Within rev-vdW-DF2, the band of the symmetric B-Cl stretch of Cl bonded to B (mixed with the skeletal bend at B bonded to two Cl and O; motion of the slab's own bonds; one mode per cell) at the reacting site after the step O-H* + BCl3 → O-BCl2* + HCl on hydroxylated α-cristobalite SiO2(101) (single silanols, 4.9 OH/nm²) (1.6 nm² cell) (remark: not checked against measurements; the product may have lower forms; less sure, as it couples to atoms that were held) is found to have a surface-normal component of the infrared intensity per cell of 35 km/mol.

The band of the C-C stretch of C bonded to three C and Mo (mixed with the bend of CH bonded to two C and three Mo; one mode per cell) at the reacting site after the step Pt(MeCp)Me3 → Pt(MeCp)Me2* + Me* on clean Mo(110) surface (1.1 nm² cell) was studied in PBEsol (remark: not checked against measurements; other bonds also changed, which the equation doesn't show; the product may have lower forms), where its surface-normal component of the infrared intensity per cell equals 0.4 km/mol.

The band of the bend of GeH bonded to three Si (2 modes per cell) at the reacting site before the step Cl* + H* → HCl(g) (at two neighbouring top atoms (Ge-Cl and Ge-H)) on otherwise H-covered Si(111) (1.2 nm² cell) was studied in PBEsol (remark: not checked against measurements), where its surface-normal component of the infrared intensity per cell equals 0.0 km/mol.

Within PBEsol, the band of the N-C stretch of CH2 bonded to C and N (mixed with the C-C stretch of CH3 bonded to C; rock of CH3 bonded to C; the lower in wavenumber of 2 such; one mode per cell) at the reacting site after the step N-H* + Hf(NEtMe)4 → N-Hf(NEtMe)3* + HNEtMe on β-phase Si3N4 (0001) surface with areal densities of 6.0 NH2/nm² and 6.0 NH/nm² (1.5 nm² cell) (remark: not checked against measurements; the product may have lower forms; rough, from few k-points) is found to have a per-cell infrared absorption intensity summed over x and y in the surface plane of 53 km/mol.

Within r²SCAN+rVV10, the band of the rock of CH3 bonded to Mg and Si (mixed with the rock of CH3 bonded to Si; the higher in wavenumber of 2 such; one mode per cell) at the reacting site after the step SiMe3(NMe2) → SiMe3* + NMe2* on clean MgO(100) (1.4 nm² cell) (remark: not checked against measurements; the product may have lower forms) is found to have a surface-normal component of the infrared intensity per cell of 0.8 km/mol.

The band of the In-O stretch of OH bonded to Al and In (mixed with the bend of OH bonded to Al and In; the higher in wavenumber of 2 such; one mode per cell) at the reacting site before the step O-H* + O-AlMe2* → (O)2AlMe* + CH4 (earlier: AlMe3 monomer binds at O-H and loses Me as CH4) on amorphous InGaZnO4 with 6.9 OH per nm² (1.2 nm² cell) was studied in PBEsol (remark: not checked against measurements; one small patch, and a learned potential made the glass; rough, from few k-points), where its per-cell infrared absorption intensity summed over x and y in the surface plane equals 31 km/mol.

Within PBEsol, the band of the bend of OH bonded to Hf (one mode per cell) at the reacting site after the step O-H* + O-Hf(OH)3* → (O)2Hf(OH)2* + H2O (earlier: HfCl4 binds at O-H and loses Cl as HCl, then H2O replaces the grafted group's Cl with OH, releasing HCl (three times)) on α-Al2O3(0001) (hydroxylated, bridging OH: 15.3 nm⁻²) (1.4 nm² cell) (remark: not checked against measurements; the product may have lower forms) is found to have a surface-normal component of the infrared intensity per cell of 14 km/mol.

The band of the bend of OH bonded to two Hf (the lower in wavenumber of 2 such; 3 modes per cell) at the reacting site before the step N-H* + MoO2Cl2 → N-MoO2Cl* + HCl on aminated m-HfO2(001) (bridging NH2: 3.8 nm⁻², bridging OH: 3.8 nm⁻²) (1.1 nm² cell) was studied in r²SCAN+rVV10 (remark: not checked against measurements), where its surface-normal component of the infrared intensity per cell equals 45 km/mol.